| crystal | symmetry | system | functional | mean distance to the nearest neighbour [Å] | distance between the film's outermost nuclei [Å] | shortest distance between two atoms [Å] |
|---|---|---|---|---|---|---|
| (010)-oriented Mg5VRh6 surface | Cmmm, no. 65 | 6.5 Å thick film | r2SCAN meta-GGA | 2.552 | 4.755 | 2.434 |
| (010)-oriented Rb2ZnGe surface | Cmcm, no. 63 | 19.6 Å thick film | r2SCAN meta-GGA | 2.966 | 19.36 | 2.366 |
| Pb3SnSe2Te2 | Cm | (010) surface, 4.4 Å film | HSE06 hybrid DFT | 2.856 | 2.375 | 2.721 |
| (101)-oriented NbW5Mo4 surface | P4/mmm, no. 123 | 12.4 Å thick film | r2SCAN meta-GGA | 2.652 | 11.41 | 2.540 |